| Formula | Space group | Case | Theory | Remark | Result |
|---|---|---|---|---|---|
| NH(ads) → H(ads) + N(ads) on Rh(111) at 13.9 nm⁻² F precoverage | - | 1.01 nm² cell | harmonic transition-state theory on rev-vdW-DF2 | this method missed its lab check on clean surfaces' barriers | log10 of the forward rate constant in s⁻¹ (200 °C) -6.4; log10 of the forward rate constant in s⁻¹ (300 °C) -2.9; log10 of the forward rate constant in s⁻¹ (400 °C) -0.5 |
| 2H-WSe2 | P63/mmc | P on W's site | r²SCAN+rVV10 with HSE06 band edges | a less sure level; such peaks were too low in GaN; this method missed its lab check on levels | emission peak if radiative (electron capture at charge 0) 0.93 eV |
| wurtzite AlN | - | C-B pair (CN–BAl), charge -1, atom: Al with 3 N at 1.90 to 1.93 Å and 1 C at 1.94 Å, 1.9 Å from the defect | HSE06 ΔSCF on r²SCAN geometries | such values missed their lab check, which had only other elements | core-level Al 2p binding-energy shift (relative to the perfect crystal) -1.18 eV |
| HfCp2Me2 adsorbed on amorphous SiO2 with 4.1 OH per nm² | - | coverage 0.69 per nm², intact | HSE06-D3//r²SCAN+rVV10 | the same calculation in r2SCAN+rVV10 missed its lab check; one small patch, and a learned potential made the glass; the surface is metastable, as it has a lower form | adsorption energy (negative if bound) -1.33 eV |